Computed values

According to DFT (r2SCAN), Rh2Cu3Zn3 in Pmmm has a number of electrons in occupied 4d states per Rh atom of 8.8, an EF-referenced center of mass of the occupied Rh 4d partial DOS of -2.25 eV, a number of electrons in occupied 3d states per Cu atom of 9.8, an EF-referenced center of mass of the occupied Cu 3d partial DOS of -2.78 eV, a number of electrons in occupied 3d states per Zn atom of 10 and an EF-referenced center of mass of the occupied Zn 3d partial DOS of -7.29 eV.